crystal, case, functional, remark, "solute binding energy relative to a substitutional site in bulk Cu, negative if bound [eV]"
fcc Cu Σ11 (113)[1-10] symmetric tilt grain boundary containing Ag solute, "solute at the Cu site with the most free volume, 1 atom per 0.85 nm²", DFT-r2SCAN, this method missed its lab check, -0.25